Computed values

1. acac adsorbed on Rh(100), acac: acetylacetonate: RPBE//rev-vdW-DF2 (remark: the same calculation in rev-vdW-DF2 missed its lab check) formation energy (against CH4(g), H2O(g) and H2(g)) 6.23 eV
2. V_O–F complex near the a-Al₂O₃/β-Ga₂O₃(2̄01) interface, distance from interface 1 into the amorphous Al₂O₃: 5.0 Å: hybrid DFT (HSE06) (remark: one site in one model; not checked against measurements) binding energy (positive if bound) relative to a free F atom (charge +1 before and after) 7.04 eV
3. cubic Co (cobalt) [Fm3̄m], Mn_Co-C_i pair, supercell size: 108 sites: RPBE on rescaled r²SCAN geometries (remark: not checked against measurements; only an order of magnitude, with no vibrational entropy) log10 of the equilibrium pairing constant (the pairs' concentration over the product of the lone atoms', all per host atom, in dilute solution at 100 °C) 2.4, log10 of the equilibrium pairing constant (the pairs' concentration over the product of the lone atoms', all per host atom, in dilute solution at 400 °C) 1.8
4. InGaZnO₄ (space group R3m) doped with 1.4×10²¹ cm⁻³ Mn on 11.1% of the In sites, crystal with separate Ga and Zn layers, neutral dopants in a periodic supercell, undoped r2SCAN lattice parameters, without SOC: TASK on r²SCAN geometries (remark: not checked against measurements) computed mean energy of the lowest majority-spin Mn d level in the gap (above the valence band edge) 0.89 eV, computed bottom of the lowest majority-spin Mn d level in the gap (above the valence band edge) 0.85 eV, computed top of the lowest majority-spin Mn d level in the gap (above the valence band edge) 0.93 eV, filling of the lowest majority-spin Mn d level in the gap 100 %, share on Mn of the lowest majority-spin Mn d level in the gap 50 %
5. isolated Sn(ads) at step B (triangular microfacet) of Cu(111): RPBE energy at the step's foot relative to the terrace -0.564 eV
6. the reaction CH3C(CH3)N* → CH3C(CH2)N* + H* on Al/Cu-terminated η2-CuAl(001) (axes b < c < a): r²SCAN+rVV10//rev-vdW-DF2 (remark: not checked against measurements) reaction energy (each species adsorbed separately) 0.05 eV
7. reaction Ru(CH3C(O)CHC(CH2)O)(acac)* → Ru(acac)* + CH3C(O)CHC(CH2)O* on Al/Ru-terminated RuAl(110), acac: acetylacetonate: rev-vdW-DF2 (remark: this method missed its lab check; DFT didn't follow the whole path) activation barrier from the adsorbed reactant 1.33 eV
8. organosilicate glass (SiCOH) with CH2 as a quarter of its bridges (modelled as Si32C16O48H32), reaction Si-C + HBr → Si-Br + H-C of one molecule with one Si-C bond, at the bond with the lowest transition state found: PBE0-D3(BJ) on r²SCAN+rVV10 geometries (remark: barely checked against measurements; the glass is a bond-switching model; probably about 0.2 eV too low, to judge by coupled cluster on molecules) activation barrier (from the molecule's lowest state beside the bond) 1.48 eV